Computed values

Formula  Symmetry  System  Functional  Remark  Result
monoclinic HfO2  P21/c  Sr on Hf's site next to a vacancy of O, on the O site with 3 Hf neighbours at a mean 2.08 Å, net spin 0 μB at charge +2 and 1 μB at charge +1, in a metastable form at charge +1  DD-r2SCAN  one charge is never the lowest (negative U); the host also self-traps holes; such barriers missed their lab check, and real ones can be far lower  classical capture barrier from the configuration-coordinate curves (hole capture at charge +1) 2.12 eV; Marcus capture barrier (hole capture at charge +1) 1.57 eV
4H-SiC  P63mc  Mg-on-Si substitution adjacent to a Mg-on-Si substitution, on the hexagonal site of Si and the quasi-cubic site of Si, net spin 3 μB at charge -1 and 2 μB at charge -2, in a metastable form at charge -2  DD-r2SCAN  the spin is unsure; the pair isn't bound at some charges; the carrier changes its orbital on the way; from an extrapolated curve; such barriers missed their lab check, and real ones can be far lower  classical capture barrier from the configuration-coordinate curves (electron capture at charge -1) 1.82 eV